When Rh(EtCp) adsorbed on Rh(111) is calculated with optB88-vdW//rev-vdW-DF2 (remark: the same calculation in rev-vdW-DF2 missed its lab check), the formation energy E_f with respect to solid rhodium and gaseous CH₄ and H₂ is 5.88 eV.
We ran optB88-vdW//rev-vdW-DF2 on the reaction CH2NC(CH3)NCH* → CHNC(CH3)NCH* + H* on Al/Co-terminated CoAl(110) (remark: the same calculation in rev-vdW-DF2 missed its lab check) and found that its activation energy from the adsorbed reactant is 0.41 eV.